First-principles data

According to GGA-PBEsol, the hafnium molybdenum germanide Hf₄MoGe₃ (I4/mcm, no. 140) has a bulk modulus of 161 GPa.
According to EAM (force field), Mg₂PtAl intermetallic (P6₃/mmc, no. 194) has a bulk modulus of 52 GPa.
At the GGA-PBEsol level, the rubidium gallium bromide RbGaBr₆ (P1, no. 1) shows a bulk modulus of 6 GPa.
According to LDA, VMnCoPd intermetallic (Pmmm, no. 47) (remark: doubtful) has a bulk modulus of 242 GPa.
According to GGA-PBEsol, Ba₂PtCu intermetallic (R3m, no. 160) has a bulk modulus of 20 GPa.
According to GGA-PBEsol, Y₆Fe₄AgAu intermetallic (I4/mmm, no. 139) has a bulk modulus of 73 GPa.
At the r²SCAN level, Y₂CoPt intermetallic (P4/mmm, no. 123) shows a bulk modulus of 96 GPa.
According to PET-OMAD-S (machine-learned potential), Rh6SnPb (C2/m) (C2/m order) has a bulk modulus of 228 GPa.
At the GGA-PBEsol level, Cl1 O4 Sb2 Y1 (P4/mmm, no. 123) shows a bulk modulus of 87 GPa.
According to MACE-MPA-0 (machine-learned potential), B2 Bi1 Ca1 O7 Sb1 (R3, no. 146) has a bulk modulus of 91 GPa.
At the r²SCAN level, the aluminum nickel oxide AlNiO₃ (R3c, no. 161) (constrained to the TiNiO₃ lattice) shows a bulk modulus of 120 GPa.
At the MACE-MPA-0 (machine-learned potential) level, Bi1 O5 Sc3 Se1 (P2₁/m, no. 11) shows a bulk modulus of 89 GPa.
At the SevenNet-0 (machine-learned potential) level, In2 Mg1 N4 Si1 (I-42m, no. 121) shows a bulk modulus of 137 GPa.
According to r²SCAN, the yttrium oxide Y₂O (P-3m1, no. 164) (constrained to the Sc₂O lattice) has a bulk modulus of 185 GPa.
At the EAM (force field) level, Fe₅Co₂ intermetallic (C2/m, no. 12) shows a bulk modulus of 180 GPa.
At the LDA level, SrCd₂Bi₂ intermetallic (P-3m1, no. 164) shows a bulk modulus of 44 GPa.
At the PET-OMAD-S+D3(BJ) (machine-learned potential) level, Br2 I2 Sn1 (C2/c, no. 15) shows a bulk modulus of 11 GPa.
According to GGA-PBEsol, the gold gallium germanide Au₂GaGe₂ (Cmc2₁, no. 36) (constrained to the Au₂GaSn₂ lattice) has a bulk modulus of 31 GPa.
According to GGA-PBEsol, Bi1 Ga2 O8 Sb1 (Immm, no. 71) (constrained to the In₂BiSbO₈ lattice) has a bulk modulus of 74 GPa.
According to PET-OMat-S (machine-learned potential), MnCo₂Zn intermetallic (Fm-3m, no. 225) has a bulk modulus of 169 GPa.
At the MACE-MPA-0 (machine-learned potential) level, Sr2Rh4NiSn3 (P-4m2) shows a bulk modulus of 79 GPa.
According to SevenNet-0 (machine-learned potential), Fe7Co (I4/mmm) has a bulk modulus of 94 GPa.
At the PET-OMat-S (machine-learned potential) level, the hafnium scandium arsenide Hf₃ScAs₂ (P-4m2, no. 115) shows a bulk modulus of 119 GPa.
At the PET-OMat-S (machine-learned potential) level, Pt₅Al intermetallic (P4/mmm, no. 123) shows a bulk modulus of 221 GPa.